r2SCAN + T-matrix and Boltzmann transport predicts that an oxygen interstitial defect (O_i) in B3 aluminum antimonide (electrically neutral) (remark: this method missed its lab check; rough, as an atom is too loosely held to be harmonic) has a defect concentration giving Δκ_L/κ_L,0 = −10% at room temperature of 5e+18 cm⁻³ and a defect concentration giving Δκ_L/κ_L,0 = −50% at room temperature of 6.3e+19 cm⁻³.
r2SCAN+rVV10//rev-vdW-DF2 gives the transfer of one hydrogen atom from N2H4* to the surface, leaving NH2NH*, on Ir(211) initially covered with 1.6 EtCp groups/nm² (slab cell with a surface area of 1.82 nm²) (remark: the same calculation in rev-vdW-DF2 missed its lab check on clean surfaces' barriers) a barrier height from the adsorbed reactant to the transition state of 0.60 eV and a reverse E_a relative to isolated adsorbed products of 1.40 eV.
PBE0-D3(BJ)/SMD//B3LYP-D4 with no outer waters predicts that the aqueous conversion of [Ga(C3H4N2)2(OH)(H2O)3]²⁺ (octahedral, singlet, ligand bound by 2 ring N, protonated at ring N ×2) to [Ga(C3H4N2)2(OH)(H2O)2]²⁺ (trigonal bipyramidal, singlet, ligand bound by 2 ring N, protonated at ring N ×2) (balanced by liquid water; ligand, in any protonation state: imidazole) (remark: not checked against measurements) has a standard-state Gibbs free energy change (25 °C) of -3.4 kJ/mol.
r2SCAN+rVV10 + harmonic transition-state theory on rescaled r2SCAN geometries and vibrations gives Br migration by the interstitial mechanism in RuAl in Pm-3m (under 1 bar of Br2, as if the solution stayed dilute and no compound formed) (remark: not checked against measurements; the small cell strains the interstitial, raising its energy; the small cell strains the saddle, raising its energy) a common logarithm of the permeability coefficient in atoms per metre per second at 100 °C of -86.4, a common logarithm of the permeability coefficient in atoms per metre per second at 400 °C of -40.1 and a common logarithm of the permeability coefficient in atoms per metre per second at 800 °C of -18.6.
r2SCAN gives Ga on In's site next to N on O's site in bixbyite In2O3 in Ia-3 (charge 0, C1 symmetry) a N-Ga bond distance at the defect site of 2.008 Å and a net spin magnetic moment of 1 μB.
PBEsol on HSE06 geometries gives an osmium substitutional on hafnium (Os_Hf) in monoclinic hafnium oxide (charge -3, spin 1/2, about C1 symmetry, nucleus: O with 1 Os at 2.01 Å and 3 Hf at 2.07 to 2.22 Å, 2.01 Å from the atom with the most spin) (remark: this charge is never the stable one) a ¹⁷O A_iso of 1.36 MHz, an A_dip(¹⁷O) (A∥ = A_iso + 2A_dip) of -8.16 MHz and a Voronoi spin population of the atom of 0.068 electrons.
r2SCAN+rVV10 gives a bilayer of GaSe-type Ga2SSe (Se-Ga-Ga-S from the bottom) on PtSe2 in AbC CaaC stacking (atomic planes listed from the bottom, A/B/C for anions, layers strained to share one in-plane unit cell) (remark: not checked against measurements) an energy relative to AbC AbbA stacking of 67.60 meV per unit cell, a vdW gap d_vdW (atomic plane to atomic plane) of 3.876 Å and an electrostatic potential jump from the vacuum below to the vacuum above of -148.9 mV.
HSE06 on r2SCAN+rVV10 geometries gives tetragonal (P42/nmc) Hf0.5Zr0.5O2 co-doped with 3.12 at.% Sr and 6.25 at.% Ta (cation basis) (0 GPa, Zr15Hf14Ta2SrO64 quasirandom supercell, single configuration) (remark: not checked against measurements; the tetragonal cell is distorted, and is tetragonal only on average) a highest occupied level relative to that of the polar Pca2_1 phase, aligned at the anions of -0.08 eV and a CBM relative to the polar Pca21 phase's CBM, anion-aligned of -0.02 eV.
r2SCAN+rVV10 gives the etch step (*Ge)(*GeH)2Ge(NH2) + H2O(g) → (*Ge)(*GeH)Ge(NH2)(OH) + *GeH2 (H2O breaking the Ge-Ge chain bond) on Ge(110):H (1 H per top Ge) (A_cell = 1.36 nm²) a length of the newly formed Ge–O bond in the product of 1.81 Å and a length of the newly formed Ge–H bond in the product of 1.53 Å.
r2SCAN+rVV10 on rev-vdW-DF2 geometries gives an ordered monolayer of the phosphonic acid C7H9O3P (R-PO(OH)2 → RPO3H* + ½ H2, R = benzyl) on pristine (111) facet of Ni (4.81 × 10¹⁴ molecules/cm², 2 per cell) (remark: this kind of calculation missed its lab check; such changes were mostly too negative) a Φ_coated − Φ_uncoated of -0.97 eV.
rev-vdW-DF2 gives the band of the O-C stretch of CH3 bonded to O (one mode per cell) at the reacting site after the step O-H* + SiMe3(OMe) → O-SiMe2(OMe)* + CH4 on amorphous SiO2 surface carrying 4.1 × 10¹⁴ OH/cm² (1.5 nm² per periodic cell) (remark: not checked against measurements; one small patch, and a learned potential made the glass; the product may have lower forms) an infrared band strength per cell for out-of-plane polarisation of 1.6 km/mol.
PBEsol on HSE06 geometries predicts that N on B's site in h-BN in P63/mmc (at the measured lattice, charge -1, spin 1/2, about Cs symmetry, nucleus: B with 3 N at 1.44 to 1.46 Å, 4.45 Å from the atom with the most spin, mean of 2 alike) (remark: a lower, rearranged state exists) has an isotropic ¹¹B hyperfine coupling constant of 2.14 MHz, a dipolar hyperfine coupling T of ¹¹B (A∥ = a_iso + 2T) of 0.40 MHz, a C_Q(¹¹B) of 3.36 MHz and a Voronoi spin population of the atom of 0.003 electrons.
HSE06 predicts that Si on Zn's site with added H near the interface of amorphous Al2O3 on ZnO(11-20) (2.4 Å from interface 1 on the ZnO side) (remark: one site in one model; not checked against measurements) has an E_b (>0 bound) vs. interstitial H at 5.5 Å in ZnO, E_F = E_VBM(ZnO) of 0.05 eV, a hydrogen binding energy (> 0 if bound) relative to the interstitial 5.5 Å within ZnO, E_F at mid-gap of ZnO of 0.05 eV and an E_b (positive = bound) vs. H_i at 5.5 Å depth in ZnO, E_F = E_CBM of ZnO of 0.05 eV.
ωB97X-D3(BJ) gives the reactant complex of the gas-phase abstraction Rh(EtCp)(CO)2 + F → Rh(cyclo[C(CHCH3)CHCHCHCH])(CO)2 + HF (spin-1/2 state) an entropy minus the summed entropies of the isolated reactants, all at 1 bar and 298 K of -118.7 J/(mol K), a Rh···F separation in the additional bonding contact between the reactants of 2.21 Å, a Rh-F Mayer bond order (extra bond between the reactants) of 0.61, a sum of Hirshfeld atomic charges Σq over the fragment from reactant 1 of 0.45 e and an integrated spin density on the atoms of reactant 1 of 0.78.
transition-state theory on HSE06-D3(BJ)//r2SCAN+rVV10 with a ωB97M-V cluster correction gives the reaction AsH2C(CH3)3(g) → AsHC(CH3)3* + H* (dissociative adsorption; AsHC(CH3)3 goes to the Ge atom and H to the Sn atom) at the two atoms of one dimer (bare Ge and bare Sn) on otherwise H-covered Ge(001)-2×1 (2.56 nm² cell) (remark: r2SCAN+rVV10 missed its lab check on barriers) a log10 k (s⁻¹) for barrier crossing from the adsorbed state, 300 °C of 2.5, a log10 k (s⁻¹) for barrier crossing from the adsorbed state, 400 °C of 4.0 and a log10 k (s⁻¹) for barrier crossing from the adsorbed state, 500 °C of 5.1.
r2SCAN on r2SCAN+rVV10 geometries predicts that a surface W atom (bonded to 10 W, and to O and C of the adsorbate; 0.1 Å above the adsorbate-free surface's top heavy atom; one of 3 alike) beside the adsorbed product of the step Ni(CO)4 → Ni(CO)3* + CO* on bare W(110) (coverage 0.88 per nm²) (remark: the product may have lower forms) has an atoms-in-molecules (AIM) charge on W in the ground state of 0.35 e, a Bader charge on core-ionised W, counting the hole's positive charge of -0.22 e and a highest minus lowest initial-state W 4f7/2 core-level shift (CLS) among like atoms of 0.19 eV.
r2SCAN with HSE06 band edges + a polaron self-interaction correction gives Pt on Zr's site in Pb2ZrTiO6 in R3m (in the growth that favours it most, with chemical potentials relative to the elements of -0.12 eV for Pt and -9.04 eV for Zr) (remark: not checked against measurements) a formation energy (charge +1, Fermi level at VBM) of -0.29 eV.
HSE06 gives the zinc–tantalum complex (Zn_Sn–Ta_Sn) in tetragonal rutile tin dioxide (lowest-energy configuration for each charge state) (remark: not checked against measurements) a charge-state transition level (0/1-) referenced to the VBM of 0.90 eV, a ∂(ε(0/-1) − E_VBM)/∂P of -3 meV/GPa and a pressure coefficient of the energy separation from the (0/-1) level up to the CBM of 58 meV/GPa.
r2SCAN+rVV10 on rev-vdW-DF2 geometries gives an ordered monolayer of the alkyne C6H10 (R-C≡CH → RCC* + ½ H2, R = butyl) on pristine (111) facet of Al (4.84 × 10¹⁴ molecules/cm², 1 per cell) (remark: not checked against measurements) a φ (uncoated substrate) of 4.21 eV.
rev-vdW-DF2 predicts that the reaction MoCp2Cl2(g) + 2/3 BH3(g) → Mo(s) + 2 CpH(g) + 2/3 BCl3(g) (remark: this method missed its lab check, putting depositions too far uphill) has a ΔE_elec of reaction of -0.41 eV, a Gibbs free energy change at 200 °C for gaseous reactants and products each at 1 bar of -1.30 eV, a Gibbs free energy change at 300 °C for gaseous reactants and products each at 1 bar of -1.48 eV and a Gibbs free energy change at 400 °C for gaseous reactants and products each at 1 bar of -1.65 eV.
rev-vdW-DF2 predicts that CHCHCCHCH* + O* → CHCHCCHC* + OH* on Rh(100) (remark: this method missed its lab check) has an E_act vs. separately adsorbed reactants of 0.76 eV.
HSE06 gives a nitrogen dangling bond with two Ga neighbours and one Al neighbour plus an added F atom, near the interface of Si3N4 grown on the polar faces of Al0.25Ga0.75N (at a depth of 1.1 Å in Al0.25Ga0.75N, measured from interface 2 between its N face (000-1) and Si3N4) (remark: one site in one model; shallow levels aren't counted; a lower structure may be missing; the passivant doesn't stay bonded at the defect; the defect moves or rebonds away from this site; a nearby site is lower; a lower state of another sort isn't counted; its depth differs with its charge) a charge state with minimum formation energy at the Al0.25Ga0.75N VBM of 0.00 e and a charge state with the lowest formation energy for E_F at the CBM of Al0.25Ga0.75N of -2 e.
r2SCAN+rVV10 gives antipolar orthorhombic (Pbca) ZrO2 with S on 3.12% of the anion sites (σ = 0, Zr32O62S2 supercell) a volume per cation of 34.26 Å3.
r2SCAN+rVV10//rev-vdW-DF2 predicts that the SiH3Cl* → SiH3* + Cl* step on NbSi2(10-12) with Si termination and 9.1 Cl per nm² preadsorbed (slab cell with a surface area of 1.53 nm²) (remark: the same calculation in rev-vdW-DF2 missed its lab check on clean surfaces' barriers; the layer has a lower arrangement that the search missed; the barrier may be too high, as the path starts above the reactants' lowest state; the surface itself rearranges; counts from the reactant's rearranged layer; the top may be too high, as its layer is in a higher form than the reactant's; the search may have missed a lower arrangement of the layer; may include a further rebuilding of the surface) has a TS energy vs. gas-phase reactant of 2.62 eV.